Computed values

V substituting for Ni in amorphous Ni50Zr50, site-averaged
functional: r2SCAN
remark: not checked against measurements; a learned potential made the glass; only 1 site gave a value; sites were chosen for an easy hop of the host's atom
solute–vacancy binding energy for an adjacent Ni vacancy (positive = attraction): -0.04 eV
energy barrier for hopping into an adjacent Ni vacancy: 0.49 eV

Ga on Ni's site in amorphous Ni50Zr50, mean over sites
functional: r2SCAN
remark: not checked against measurements; a learned potential made the glass; only 2 sites gave a value; sites were chosen for an easy hop of the host's atom
solute–vacancy binding energy for an adjacent Ni vacancy (positive = attraction): 0.10 eV
energy barrier for hopping into an adjacent Ni vacancy: 0.46 eV